DFT results

Within HSE06 ΔSCF on r2SCAN+rVV10 geometries, a surface Zr atom (bonded to 6 O, and to O of the adsorbate; 1.4 Å below the adsorbate-free surface's top heavy atom; one of 2 alike) beside reacted CF3COOH (split into C2F3O2 (on Zr) and H (on O)) on bare monoclinic ZrO2(-111) (coverage 0.75 per nm²) (remark: its lab check passed, but had no case like this; other products may be lower; less sure for a transition metal in a compound) is found to have a ΔBE(Zr 3d5/2) vs. the substrate peak of 0.03 eV.